Simulation summary

Zr3ScAu4 (space group I4mm)
functional: DFT-r2SCAN
wavenumber of the lowest-lying optical phonon at the Brillouin zone centre (negative if imaginary): 63.67 1/cm

NiCuGa (space group Amm2, No. 38)
functional: SevenNet-l3i5 (machine-learned potential)
wavenumber of the lowest-lying optical phonon at the Brillouin zone centre (negative if imaginary): 59.54 1/cm

PdMn3B2 (space group Fmm2, No. 42)
functional: MACE-MPA-0 (machine-learned potential)
wavenumber of the lowest-lying optical phonon at the Brillouin zone centre (negative if imaginary): -162.3 1/cm

CaAuInGa (space group C2/m, No. 12)
functional: PET-OMat-S (machine-learned potential)
wavenumber of the lowest-lying optical phonon at the Brillouin zone centre (negative if imaginary): 57.06 1/cm

CdI2-type palladium ditelluride, under uniaxial strain of -1.5% in the [0001] direction
functional: DFT-HSE06
wavenumber of the lowest-lying optical phonon at the Brillouin zone centre (negative if imaginary): 57.30 1/cm

Cu3AsS4 (space group P-43m, No. 215), +2.4% (001) biaxial strain
functional: DFT-r2SCAN
remark: doubtful
wavenumber of the lowest-lying optical phonon at the Brillouin zone centre (negative if imaginary): 78.81 1/cm

CaPtSi2 (space group P63/mmc, No. 194)
functional: MACE-MPA-0 (machine-learned potential)
wavenumber of the lowest-lying optical phonon at the Brillouin zone centre (negative if imaginary): 41.42 1/cm

Mg4AuSn (space group I422, No. 97)
functional: DFT-r2SCAN
wavenumber of the lowest-lying optical phonon at the Brillouin zone centre (negative if imaginary): 69.91 1/cm